Simulation summary

According to r2SCAN meta-GGA, BiAg3Au4 in Pmma (remark: doubtful) has an electronic density of states near the Fermi level (within about 0.4 eV) of 0.264 states/eV per atom. At the r2SCAN meta-GGA level, TaW7 in P-4m2 shows an electronic density of states near the Fermi level (within about 0.4 eV) of 0.476 states/eV per atom.